First-principles data

## O vacancy with added H and F near the interface of Si4O5N2 on Si(001), in the amorphous Si4O5N2, 0.3 Å away from interface 1
HISS results
remark: one site in one model; its depth differs with its charge; not checked against measurements
energy to remove the bound H and F as free atoms at constant charge 0: 7.99 eV
binding energy (positive if bound) relative to a free H atom and a free F atom (Fermi level at the VBM of Si): 7.99 eV
binding energy (positive if bound) relative to a free H atom and a free F atom (Fermi level at mid-gap of Si): 7.99 eV
binding energy (positive if bound) relative to a free H atom and a free F atom (Fermi level at the CBM of Si): 7.99 eV